[r²SCAN] Nb₅TaC₂N₄ (C2/m, monoclinic), -1.6% (010) biaxial strain: D(E) averaged from about 0.4 eV below to about 0.4 eV above E_F = 0.331 states/eV per atom, strain-induced change in total energy = 10.86 meV/atom, mean in-plane stress (negative in compression) = -9.940 GPa
[PBE] PbGeTi₂O₆ (I4mm, tetragonal), -2% (001) biaxial strain: m_h* (harmonic average over directions) = 0.869 mₑ, strain-induced change in total energy = 6.332 meV/atom, mean in-plane stress (negative in compression) = -3.652 GPa
[PBEsol] Al₂S₃ (R3̄c, rhombohedral), -3% (0001) biaxial strain: calculated bandgap = 2.14 eV; vs experiment: unstrained Al2S3 (α, P61): band gap = 4.1 eV (300 K)
[PBEsol] Co₆MgSi₆ (P6/mmm, hexagonal): average volume per atom = 11.6 Å³ per atom
[LDA] ordered GaP₀.₄As₀.₆ (I4̄m2, tetragonal): average volume per atom = 21.1 Å³ per atom
[PBE] Re₂VTa (P2/m, monoclinic): D(E) averaged from about 0.2 eV below to about 0.2 eV above E_F = 0.581 states/eV per atom, mean carrier speed at the Fermi energy = 5.431 10⁵ m/s
[PBE] W2SeTe3 (P-3m1): m_h* (harmonic average over directions) = 0.645 mₑ
[PBE+D3(BJ)] Cd₂AsCl (R3m, rhombohedral): lowest optical-branch frequency at the BZ center (negative for an imaginary mode) = 27.13 cm^-1
[rev-vdW-DF2] Hg₃SnS₃Te (Pmm2, orthorhombic): D(E) averaged from about 0.2 eV below to about 0.2 eV above E_F = 0.280 states/eV per atom
[PBE+D3(BJ)] VS₂ (P3̄m1, trigonal): ΔE_f = -0.98 eV/atom
[LDA (VWN)] rock salt LiCl (Fm3̄m, cubic), -1.6% [001] uniaxial strain: calculated lowest direct bandgap = 6.258 eV; vs experiment: unstrained LiCl (Fm-3m): band gap = 9.5 eV (approximate, exciton absorption not clearly separated, optical absorption)
[PBE] Mg₂PbSe₃ (P3̄m1, trigonal): m_h* (harmonic average over directions) = 0.294 mₑ, Voigt–Reuss–Hill shear modulus = 31.91 GPa, Hill Young's modulus E_H = 80.35 GPa, single-crystal elastic constant C11 = 91.92 GPa, single-crystal elastic constant C12 = 34.18 GPa
[PBEsol] Nb₂TaCaO₆ (Amm2, orthorhombic): mass density = 6.758 g cm⁻³, average nearest-neighbor distance = 2.016 angstrom, a = 2.895 angstrom, lattice parameter b = 11.66 angstrom, unit-cell edge length c = 7.321 angstrom, avg. NN distance at the Ca site (12 neighbors) = 2.730 angstrom
[RPBE] Ti2SiGe (C2/m), +2.4% biaxial strain in the (001) plane (remark: doubtful): strain-induced change in total energy = 8.124 meV/atom
[PBEsol] 2H delafossite AlAuO₂: lowest optical-branch frequency at the BZ center (negative for an imaginary mode) = 58.40 cm^-1, ε_∞ (isotropic average) = 8.736, orientationally averaged refractive index in the long-wavelength limit = 2.956
[MACE-MPA-0 (machine-learned potential)] linnaeite (Co₃S₄), +1.5% (001) biaxial strain: lowest optical-branch frequency at the BZ center (negative for an imaginary mode) = 108.2 cm^-1